At the r2SCAN+rVV10 level, the (100) surface of Tl3AsS4 (I-43m) shows a semilocal ionization energy of 5.72 eV and an E_vac − E_CBM (semilocal DFT) of 4.23 eV.
According to PBE, gamma-CuTi(110) surface has a vacuum work function of 4.3 eV.
According to r2SCAN, KNdO6Ti2 (Amm2) (remark: 4f moments left out) has a net magnetization of 0.0 μB per atom.
At the r2SCAN+rVV10 level, AuBiRa (P63/mmc) shows a net magnetization of 0.0 μB per atom.
According to r2SCAN, ThCr2Si2-type Co2ScSi2 has a volumetric mass density of 5.43 g/cm3, an energy relative to competing phases of -59 meV per atom, a cohesive energy (E_coh) of 5.28 eV atom⁻¹ and a DOS at the Fermi level of 0.42 per eV per atom.
According to vdW-DF3-opt2, the (0001) surface of NaBiCl6 (R-3) has an E_surf of 0.1 J/m².
According to r2SCAN+rVV10, a (0001)-oriented surface of UO2Br2 (uranyl dibromide) (R-3m) has an ionization potential (IP) of 8.1 eV.
At the PBE level, CCaN2Nb2(01-12) surface (P-3m1) shows a vacuum work function of 2.7 eV.